Computed values

Crystal	Space group	System	Theory	Cubic forces at classical thermal displacements percent of harmonic	Four phonon percent of heat carrying phonons scattering	Tunnelling percent of conductivity
BaY2Ge3O10	P21/m, #11	at 300 K	DFT-r2SCAN	16	10	14
SrUO4	R-3m, #166	at 300 K	DFT-r2SCAN	13	4	3
AlSe	P-6m2	at 600 K	r²SCAN+rVV10	23	21	1
YIn(BO3)2	R-3, #148	at 600 K	DFT-r2SCAN	20	9	9
B2SO6	Ibam, #72	at 300 K	DFT-r2SCAN	12	14	8
Mn3(AsO4)2	P21/c, #14	at 300 K	r²SCAN+U	16	17	39
Ga2AlSb3	I-4m2, #119	at 600 K	r²SCAN+rVV10	24	34	1
half-Heusler TiPtSn	-	at 300 K	DFT-r2SCAN	15	4	0.00
α-Li3AlF6	-	at 300 K	DFT-r2SCAN	18	13	38
Hg3(BO3)2	R-3c	at 300 K	r²SCAN+rVV10	15	21	15
RhPTe	P213	at 600 K	DFT-r2SCAN	17	4	1
BaCaZnP2	Cmc21, #36	at 300 K	r²SCAN+rVV10	18	5	4
inverse spinel NiIn2S4	Imma, #74	at 300 K	DFT-r2SCAN	19	6	2
InAl3P4	P-43m, #215	at 600 K	DFT-r2SCAN	22	12	2
Tl2Ni3Se4	Fmmm, #69	at 300 K	DFT-r2SCAN	23	29	17
InAlSe2	I4/mcm, #140	at 300 K	r²SCAN+rVV10	18	23	6